HSE run on ZnZr5Sb3 [P63/mcm, no. 193], r2SCAN structure finished: resistivity–mean free path product for transport along a, constant-λ approximation = 31.4 ×10⁻¹⁶ Ω m², resistivity–mean free path product for transport along c, constant-λ approximation = 26.6 ×10⁻¹⁶ Ω m², ρ×λ figure of merit (constant mean free path, from the isotropic average of the conductivity tensor) = 29.6 ×10⁻¹⁶ Ω m²
CCSD(T)//PBE0-D3(BJ) run on the gas-phase reaction BF → B + F (remark: not checked against measurements) finished: BDE at 298 K = 746.6 kJ mol⁻¹
r²SCAN run on Ti substituting for Al at the Σ3 (112)[1-10] symmetric tilt grain boundary in CsCl-type RhAl, substituting for Al 1.3 Å from the boundary plane, one solute atom per 0.87 nm² (remark: not checked against measurements) finished: segregation energy relative to a substitutional site in bulk RhAl (negative = favorable segregation) = -0.11 eV
PBEsol ΔSCF on HSE06 geometries run on SiO2 on the Si3N4 substrate, Si atom (bonded to 3 O at 1.61 to 1.63 Å and 1 Si at 2.63 Å; 1.5 Å from the defect's centre; 3.4 Å into the amorphous SiO2 from the interface) at an O vacancy (charge 0; 2.7 Å into the amorphous SiO2 from the interface) in a stack (remark: atoms' shifts narrowly missed their lab check; one small model of the interface; the frozen core made Si's shifts 12% too large in test molecules; includes this model's interface dipole) finished: Si 2p core-electron binding energy shift (ΔCEBE), zeroed at the interior average of the amorphous Si3N4 film without the defect = 0.76 eV, initial-state contribution to the Si 2p core-level shift relative to the mean line position inside defect-free amorphous Si3N4 = 0.46 eV, final-state shift ΔE_FS(Si 2p) vs. the mean line inside a-Si3N4 without the defect = 0.30 eV